DFT-LDA predicts that Cr2FeO8Sr in P-3m1 (uniaxial strain ∥ [11-20]: +2%, transverse dimensions constant) has a net moment of 0.33 μB/atom.

PET-MAD-S 1.6 (machine-learned potential) predicts that Ca3Bi3As2PS3 in Cm (remark: without LO-TO splitting) has a top optical phonon of 253 cm-1.

r2SCAN meta-GGA gives As2In5N3 in R3m a volume of 20.1 Å³/atom.

PET-OMat-S+D3(BJ) (machine-learned potential) gives Hg7S2Se2Te3 in R3m a lowest optical phonon at the zone centre (negative if imaginary) of 11.49 cm⁻¹.

DFT (PBEsol) predicts that AsBaO6Sb in P312 has a volume of 14.7 Å³/atom.

PET-MAD-S 1.6 (machine-learned potential) gives Be4HgSSe4 in R3m an elastic constant C44 of 39.43 GPa, a Poisson's ratio (Hill average) of 0.247, a longitudinal speed of sound in a polycrystal of 4.907 km/s, a transverse speed of sound in a polycrystal of 2.843 km/s and an elastic Debye temperature of 354.1 K.

r2SCAN+rVV10 gives Ag8In5Ni in Amm2 (remark: doubtful: it includes the strain energy of another functional's geometry) an energy of formation of -0.01 eV/atom.

PBEsol+DMFT gives A15 Mo3Pt in Pm-3n a largest lasting moment of a d shell in the paramagnet of 0.122 μB, a largest instantaneous moment of a d shell of 1.778 μB and a mass enhancement of the quasiparticles of 1.121.

r2SCAN meta-GGA predicts that BiS5SbSn2 in Cmc21 (remark: doubtful: the gap is so narrow that the bands may be inverted) has a mean electron mass of 0.69 m_e.

HISS predicts that Ag2CdSSnTe3 in Cc has a calculated band gap of 1.00 eV.

r2SCAN-L gives TiMoNi2Al4 in Pmm2 a density of states within about 0.2 eV of the Fermi level of 0.639 states/eV per atom.

HSE06 hybrid DFT gives AgYS2 in R3m a calculated band gap of 2.72 eV.

PET-MAD-S 1.6 (machine-learned potential) predicts that Pd2Sn2Y in I4/mmm has a shear modulus (Hill average) of 15.78 GPa, a Young's modulus (Hill average) of 44.85 GPa, an elastic constant C11 of 104.6 GPa, an elastic constant C12 of 80.95 GPa, an elastic constant C13 of 91.38 GPa and an elastic constant C33 of 142.0 GPa.

PET-OMAD-S (machine-learned potential) gives Al5As3PSb in Imm2 an energy of formation of -0.37 eV/atom.

DFT (PBEsol) predicts that C3CrNbTi2 in Cm (using the Ti2TaNbC3 cell parameters) has a density of states within about 0.2 eV of the Fermi level of 0.478 states/eV per atom, a spin polarisation near the Fermi level of 5.31 % and a largest spin moment on one atom of 0.993 μB.

SCAN+rVV10 predicts that YNaGe2S4 in P2/m (remark: doubtful) has a mean electron mass of 0.60 m_e.